Within LDA, Ca-substituted perovskite SrHfO₃ (4 Ca on Sr sites per 8 formula units) (one quasi-random cell, stress-free, space group Pm, pseudocubic axes a ≤ b ≤ c, single domain at 0 K and fixed strain) (remark: the same calculation in r2SCAN+rVV10 missed its lab check; the perovskite cell's tilts and polarity may come from its cation order) is found to have a mean zero-frequency dielectric permittivity ε(0) of 28.7, a static dielectric constant ε0 in the a direction of 34.6, a static κ along the b axis of 27.5 and a c-axis static dielectric constant of 24.0.